First-principles data

Sc/AlN (13 ML)/GaN at +0% strain with In in channel plane 2 / PBE (remark: planes in order from the GaN) / sheet density: 42.5 10¹²/cm² / mean barrier height: 1.35 eV / least buckling of a nitride plane: 0.57 Å / depth of the electron gas: 3.67 Å / subband splitting: 0.881 eV
orthorhombic Ni-Pd-Al compound NiPd2Al3 (Cmmm) / DFT (r2SCAN) / volume: 13 Å³/atom